Computed values

Within PBE0-D3(BJ)//ωB97X-D3(BJ), the gas-phase dissociative ionization e⁻ + MoCl3(NCMe) → MoCl3⁺ + MeCN + 2 e⁻ (NCMe: acetonitrile) (remark: not checked against measurements) is found to have a thermochemical threshold at 0 K of 9.79 eV.
orthorhombic Pca2₁ HfO₂ ((111) film at +3% biaxial strain, single domain, axis 1 the long one and 3 along the polarization as counted from fluorite) was studied in DFT-PBEsol (remark: not checked against measurements), where its elastic tensor component C44 equals 79 GPa, its elastic tensor component C55 equals 50 GPa and its elastic tensor component C66 equals 100 GPa.
solid W(C5Me5)(CF3)(CO)3 (CF3 has SMILES F[C-](F)F) (molecular crystal, space group Pna21, 4 formula units per primitive cell) was studied in PBE0-D4//rev-vdW-DF2 (remark: the same calculation in rev-vdW-DF2 missed its lab check on differences between like compounds), where its sublimation energy excluding zero-point and thermal contributions equals 100.4 kJ/mol, its enthalpy of sublimation at 298 K, estimated as the static sublimation energy minus 2RT equals 95.5 kJ/mol and its dispersion component (D4) of the static energy of sublimation equals 94.3 kJ/mol.
Within r2SCAN+rVV10+SOC, a vacancy of W in free-standing monolayer 2H-WSe2 (remark: such values missed their lab check) is found to have a (−1/−2) thermodynamic transition level above the valence band edge of 1.63 eV, a (−1/−2) thermodynamic transition level below the conduction band edge of -0.21 eV and an ε(-1/-2) − E_vac of -3.46 eV.
An In atom (bonded to 5 O; 3.36 Å from the defect) at interstitial H (charge -1; as a hydroxyl; nearest metals Ga at 2.5 Å, Ga at 2.5 Å, Ga at 2.5 Å, In at 2.5 Å and Ga at 3.1 Å) in amorphous indium gallium oxide with an atomic In:Ga ratio of 1:1 was studied in DFT-r2SCAN (remark: not checked against measurements; a learned potential made the glass; metals trap two of the electrons, and in HSE06 such forms are almost never as stable as charge +1; includes a lasting rearrangement of the glass; without the cell's charged background, about 0.2 eV higher per unit of positive charge; with the core hole its sign may differ), where its initial-state In 1s core-level binding energy shift relative to the In average in the defect-free film equals -0.21 eV and its initial-state In 1s core-level binding energy shift relative to the same atom in the defect-free structure equals -0.26 eV.
A zinc interstitial defect (Znᵢ) in alpha-Si₃N₄ (with the pure elements as reservoirs) was studied in DFT-HSE06 (remark: a lower state may be missing; not checked against measurements), where its defect formation energy with EF halfway between the VBM and CBM equals 3.56 eV, its lowest-formation-energy charge state at midgap equals 1 e, its E_f(q = +2, EF = E_VBM) equals -2.25 eV, its E_f(q = +1, EF = E_VBM) equals 0.49 eV and its E_f(q = 0, EF = E_VBM) equals 3.93 eV.
Within r2SCAN with semicore states, an O atom (bonded to 2 In, 1 Ga and 1 Zn at 2.03 to 2.15 Å) in amorphous oxide with a metal composition of In:Ga:Zn = 2:1:1 (defect-free, quenched sample 1) (remark: such values missed their lab check; a learned potential made the glass) is found to have a nuclear quadrupole coupling constant C_Q of ¹⁷O of 2.69 MHz.
Within r2SCAN on HSE06 geometries, interstitial Zn in diamond cubic Si (Fd-3m) (charge +1, spin 1/2, about Td symmetry, nucleus: Si with 4 Si at 2.36 to 2.42 Å and 1 Zn at 2.47 Å, 2.47 Å from the atom with the most spin, mean of 4 alike) (remark: probably depends on the cell's size; the isotropic part lacks core polarization) is found to have an isotropic part of the ²⁹Si hyperfine tensor of -48.9 MHz and an A_dip(²⁹Si) (A∥ = A_iso + 2A_dip) of 1.13 MHz.
the N–Se pair (neutral atoms, isolated) (lowest electronic state found, relative to the separate atoms) was studied in scalar-relativistic LDA (remark: not checked against measurements), where its pair potential V(r) at r = 0.125 Å equals 11194.7 eV, its pair potential V(r) at r = 0.15 Å equals 8053.8 eV, its pair potential V(r) at r = 0.2 Å equals 4604.1 eV, its pair potential V(r) at r = 0.25 Å equals 2929.9 eV, its pair potential V(r) at r = 0.3 Å equals 1991.6 eV and its pair potential V(r) at r = 0.35 Å equals 1361.6 eV.
Within ωB97M-V//r2SCAN+rVV10, the reaction [C2H5O]* + MoO2Cl2 → Cl* + [C2H5O]MoO2Cl at a full inhibitor layer of ethanol (bound by EtOH + OH* → C2H5O* + H2O; 4.1 per nm²) on amorphous TiO₂ surface with an OH density of 4.1 nm⁻² (1.46 nm² cell) (remark: not checked against measurements; one patch of a glass that a learned potential made) is found to have a ΔE, separated reactants → separated products of 0.05 eV.
Within transition-state theory on rev-vdW-DF2//r2SCAN+rVV10, the reaction O-H* + Ru(tmm)(CO)3 → O-Ru(CO)3(tmm·H)* (Ru(tmm)(CO)3 = tricarbonyl(trimethylenemethane)ruthenium) on non-crystalline RuO₂ skin on Ru(0001) carrying 3.8 OH groups per nm² (native oxide of ruthenium, modelled) (1.57 nm² cell, gas at 10 Pa) (remark: this method missed its lab check on sticking probabilities; a lower path may exist; its electronic state is in doubt; one patch of a glass that a learned potential made) is found to have a log10(k_rev/s⁻¹) at 250 °C of 2.4.
Within HISS, a self-trapped hole center in a-InGaZnO₄ (peroxide configuration, q = +2) (on atoms within a few Å of an O site at the top of the valence band, originally bonded to Zn at 1.89 Å, Zn at 1.98 Å, Zn at 2.00 Å, Zn at 2.00 Å) (remark: a learned potential made the glass; not checked against measurements, and a related check on crystals missed; one site in one model) is found to have a (+2/0) thermodynamic transition level below the conduction band edge of 2.10 eV and a (+2/0) thermodynamic transition level above the valence band edge of 1.19 eV.
3C-SiC (space group F-43m) doped with 1.8×10²¹ cm⁻³ B occupying 3.7% of the C sites (periodic array of neutral dopants, at the undoped r2SCAN lattice, no spin-orbit coupling) was studied in LAK on r2SCAN geometries (remark: not checked against measurements; its carriers are neither clearly free nor bound; the valence band edge is ill-defined), where its minority-spin VB edge shift (doped − undoped), lowest split level equals -0.293 eV, its share of the valence-band-edge spectral weight in its lowest-energy split component (minority spin) equals 45 %, its doping-induced valence-band-edge shift ΔEv for the second-lowest split component (minority spin) equals 0.537 eV and its minority-spin spectral weight of the second-lowest VBM sublevel equals 53 %.
Within DFT-r2SCAN, a Zn atom (neighbours O at 1.99, 2.04 and 2.06 Å; H at 1.71 Å; nearest metal Ga at 3.13 Å; 1.71 Å from the defect) at an O vacancy holding one H (charge 0; as H on metal; the missing O was bonded to 4 Zn; nearest metals Zn at 2.0 Å, Zn at 2.0 Å, Zn at 2.0 Å, Zn at 2.2 Å and Zn at 3.2 Å) in amorphous oxide with a metal composition of In:Ga:Zn = 1:3:6 (remark: not checked against measurements; a learned potential made the glass; it may ionize in a larger cell; the isotropic part lacks core polarization; this form is never the stable one in HSE06) is found to have a ⁶⁷Zn isotropic hyperfine parameter A_iso of -16.9 MHz, a ⁶⁷Zn HFC tensor principal value of least magnitude of -14.4 MHz, a ⁶⁷Zn hyperfine tensor eigenvalue of second-largest magnitude of -17.0 MHz and a principal ⁶⁷Zn hyperfine coupling constant of largest magnitude of -19.3 MHz.
a Si dangling bond (backed by two O and one Si) near the interface of SiO2 on Si0.75Ge0.25(110) strained to Si (1.4 Å into the amorphous SiO2 from interface 1, total charge 0, reaction: Si-H + HF → Si-F + H2) was studied in DFT-HSE06 (remark: one path at one site in one model; the products have a lower arrangement; not checked against measurements), where its final-state energy minus the summed energies of the separate neutral passivated site and gas-phase HF molecule equals -0.72 eV.
NiLuBC (#129) (r2SCAN structure) was studied in r2SCAN + Boltzmann transport with a constant relaxation time (remark: this method missed its lab check on Hall coefficients for a constant mean free path; a component's sign depends on the scattering that is assumed), where its normal Hall coefficient at 295 K (low field along a, negative for n-type conduction) equals -6.70 ×10⁻¹⁰ m³/C, its weak-field ordinary Hall constant at 295 K for a c-axis field (positive if hole-like) equals -0.981 ×10⁻¹⁰ m³/C and its ordinary Hall coefficient R0 in the weak-field limit at 295 K, averaged over directions (negative for electron-like carriers) equals -4.79 ×10⁻¹⁰ m³/C.
The reaction Mo(PhEt)2 → C16H19Mo* + H* (by C-H scission; Mo(PhEt)2 = bis(ethylbenzene)molybdenum) on clean molybdenum (110) surface (1.12 nm² cell, gas at 10 Pa) was studied in transition-state theory on r2SCAN+rVV10 (remark: this method missed its lab check on sticking probabilities; a lower path may exist; a structure isn't fully relaxed; crowded by its periodic images; the adsorbed molecule has a nearly broken bond), where its log10(r_net / s⁻¹) per site at 150 °C, competing reactions neglected equals 4.2, its log10(r_net / s⁻¹) per site at 250 °C, competing reactions neglected equals 4.1, its log10(r_net / s⁻¹) per site at 350 °C, competing reactions neglected equals 4.1 and its log10(r_net / s⁻¹) per site at 450 °C, competing reactions neglected equals 4.0.
Within LAK on r2SCAN geometries, an O atom (bonded to 3 In and 1 Ga; 3.37 Å from the defect) at interstitial H (charge -1; as H on metal; nearest metals Zn at 1.9 Å, In at 1.9 Å, In at 2.1 Å, In at 3.2 Å and In at 3.3 Å) in amorphous In-Ga-Zn oxide (In:Ga:Zn = 2:2:1) (remark: such values missed their lab check; a learned potential made the glass; usually not the lowest form at this charge) is found to have a nuclear quadrupole coupling constant C_Q of ¹⁷O of 2.11 MHz.
the gas-phase reaction BCl2(NEt2) → BHCl2 + EtN=CHMe was studied in CCSD(T)//PBE0-D3(BJ) (remark: not checked against measurements), where its ΔH(298 K) of reaction equals 210.7 kJ/mol.
Within r2SCAN on r2SCAN+rVV10 geometries, a free-standing (001) film of 8 cation layers cut from polar orthorhombic (Pca21) ZrO2 (polar axis c, with 1 × (OH⁻ added on the positive face and H⁺ added on the negative face) per 27 Å² cell) (remark: not checked against measurements; rough, as the bare film leaves this phase) is found to have a reaction energy relative to the bare film per pair of charges added to the surfaces, with uptake of H₂O (negative if favorable) of -0.908 eV.
Arsenic substituting for nitrogen (As_N) in wurtzite AlN (charge +2, 2 unpaired electrons, no free-carrier scattering, 1e20 defects/cm³, averaged over directions) was studied in r2SCAN + T-matrix and Boltzmann transport (remark: this method missed its lab check on dopants that give free carriers; the defect's scattering is probably a little low; leaves out scattering by the defect's spin or reorientation; rough, as its electronic state depends on the k-points), where its phonon thermal conductivity at 300 K with mean free paths limited to 20 nm by boundary scattering equals 24.1 W m⁻¹ K⁻¹, its phonon thermal conductivity at 300 K with mean free paths limited to 100 nm by boundary scattering equals 42.3 W m⁻¹ K⁻¹ and its phonon thermal conductivity at 300 K with mean free paths limited to 1000 nm by boundary scattering equals 58.0 W m⁻¹ K⁻¹.
Within r2SCAN-D4//ωB97X-D3(BJ), O⁻ formation via the gas-phase ion-pair process GeO + e → O⁻ + Ge⁺ + e (remark: not checked against measurements) is found to have a thermochemical threshold at 0 K of 13.22 eV.
An O atom (neighbours Ga at 1.88 Å (which has 4 O), Ga at 1.89 Å (3 O), Ga at 1.92 Å (4 O); 2.89 Å from the defect) at an O vacancy (charge +1; the missing O was bonded to 3 Ga; nearest metals Ga at 1.8 Å, Ga at 1.8 Å, Ga at 1.9 Å, Ga at 3.4 Å and Ga at 3.5 Å) in amorphous Ga2O3 was studied in LAK on r2SCAN geometries (remark: a learned potential made the glass; this form is never the stable one in HSE06), where its s-like net spin within the atom's PAW radius equals 0.007 electrons and its p-projected spin density integrated over the atomic PAW sphere equals 0.065 electrons.
Within rev-vdW-DF2, the atomic B adsorbate on the Si-terminated CoSi₂ (111) facet (2.0 B atoms/nm², most stable site) (remark: this method missed its lab check on pure metals; the thin clean slab is slightly more stable with its upper planes slid) is found to have a binding energy of B to the surface with respect to gaseous BH₃ minus 3/2 H₂ (negative when exothermic) of -0.05 eV.
The reaction AsH3(g) → AsH2* + H* (dissociative adsorption; AsH2 goes to the Si atom and H to the Ge atom) at the two atoms of one dimer (bare Si and bare Ge) on clean Si₀.₇₅Ge₀.₂₅(001)-(2×1) surface, pseudomorphically strained to Si (−1.0% strain) (2.36 nm² cell) was studied in rev-vdW-DF2//r2SCAN+rVV10 (remark: not checked against measurements; one random arrangement of the alloy), where its E_ads of the unreacted molecule (negative = bound) equals -0.83 eV and its reaction energy ΔE, separated reactants → product equals -1.71 eV.
A hydrogen interstitial defect next to gallium substituting for silicon (Hᵢ–Ga_Si) in α-quartz SiO₂ (#154) (net spin 1 μB at charge -1 and 0 μB at charge -2, in a metastable form at charge -1) was studied in DFT-r2SCAN (remark: one charge is never the lowest (negative U); the pair isn't bound at some charges; such energies were too low in their lab check), where its Franck-Condon photoionization energy for electron release from charge -2 equals 4.05 eV and its vertical luminescence energy for valence-band hole capture, initial defect charge -2 equals 2.56 eV.
Within LAK on r2SCAN geometries, an O atom (bonded to 4 In; 2.63 Å from the defect) at an O vacancy (charge +2; the missing O was bonded to 4 In; nearest metals In at 2.3 Å, In at 2.4 Å, In at 2.4 Å, In at 2.8 Å and In at 3.4 Å) in amorphous oxide with a metal composition of In:Ga:Zn = 10:1:1 (remark: such values missed their lab check; a learned potential made the glass) is found to have a nuclear quadrupole coupling constant C_Q of ¹⁷O of 3.60 MHz.
Within optB88-vdW//rev-vdW-DF2, Al(CH₃CH(CH₂)CH₃)2* → Al(CH₃CH(CH₂)CH₃)* + CH₃CH(CH₂)CH₃* on the Al/Ni-terminated NiAl(110) surface (remark: the same calculation in rev-vdW-DF2 missed its lab check; the saddle has no imaginary mode on a rigid slab) is found to have a forward activation barrier from the adsorbed reactant of 0.54 eV.
Boron substituting for silicon (B_Si) in 3C-SiC (charge -1, no free-carrier scattering, 1e20 defects/cm³) was studied in PBEsol (partly with r2SCAN force constants) + T-matrix and Boltzmann transport (remark: the same calculation in r2SCAN missed its lab check on dopants that give free carriers; the defect's scattering is probably a little low), where its lattice thermal conductivity κL at 300 K including only the force-constant perturbation of the defect equals 432 W m⁻¹ K⁻¹.
Within harmonic transition-state theory on r2SCAN+rVV10//rev-vdW-DF2, the CCHCCHC* fragmentation step giving CCHC* + CHC* on an Ni(111) slab (remark: the same calculation in rev-vdW-DF2 missed its lab check on barriers) is found to have a log10(k1/s⁻¹), forward step, T = 200 °C of -2.3, a log10(k1/s⁻¹), forward step, T = 300 °C of 0.5, a log10(k1/s⁻¹), forward step, T = 400 °C of 2.5 and a log10 kb (s⁻¹ per site, unit coverages) at 300 °C of 4.2.
Within HSE06+D3(BJ), a near-interfacial H_i defect in the a-HfO₂/single-layer WSe₂ heterostructure (6.7 Å into the amorphous HfO2 from interface 2, bonded to 1 O at charge +1, bonded to 2 Hf at charge -1) (remark: one site in one model) is found to have a net spin magnetic moment in charge state -1 of 0.00 μ_B, a shortest interatomic distance from the H atom to a bonded neighbour, Hf, charge state -1 of 1.894 angstrom and a Q(H) from IAO analysis, charge state -1 of -0.24 e.
an O vacancy near the interface of amorphous HfO2 on amorphous In2O3 (0.6 Å into the amorphous In2O3 from interface 1) was studied in DFT-r2SCAN (remark: one site in one model; one charge is only metastable; the glass itself may hold the carrier; a lower structure may be missing; the same calculation in HSE06 missed its lab check), where its (+2/+1) charge transition level above the a-In₂O₃ VBM equals 1.90 eV and its (+2/0) charge transition level above the a-In₂O₃ VBM equals 1.54 eV.